Calculated properties

crystal & case & theory & remark & initial-state O 1s binding-energy shift (relative to its element's mean in the defect-free film) [eV] & initial-state O 1s binding-energy shift (relative to the same atom without the defect) [eV] \\
\hline
amorphous InGaZnO4 (cooled at 3 K/ps) & O atom (neighbours In at 2.02 Å (which has 5 O), In at 2.05 Å (5 O), In at 2.17 Å (5 O); 2.24 Å from the defect) at an O vacancy (charge +2; the missing O was bonded to 3 In; nearest metals In at 2.3 Å, In at 2.6 Å, In at 2.7 Å, Ga at 2.8 Å and Ga at 3.1 Å) & r²SCAN & not checked against measurements; a learned potential made the glass; without the cell's charged background, about 0.2 eV higher per unit of positive charge; with the core hole its sign may differ & 0.04 & 0.76 \\